Calculated properties

Compound & Symmetry & System & Functional & Average DOS within approximately ±0.4 eV of the Fermi level [states/eV per atom] \\
\hline
Ba$_2$SrInO & P4/mmm, no. 123 & - & optB88-vdW & 0.617 \\
Pd2BiTe3 & P-3m1 & - & r²SCAN+SOC & 0.450 \\
SnSi$_3$CGe$_3$ & Pm, no. 6 & P on the Ge site (P$_{Ge}$) (site 3 of 6), 1 out of 12 & BEEF-vdW & 0.112 \\
Mg$_2$Hf$_2$Ti & I4/mmm, no. 139 & Zn on the Mg site (Zn$_{Mg}$), 1 out of 10 & GGA-PBEsol & 0.756 \\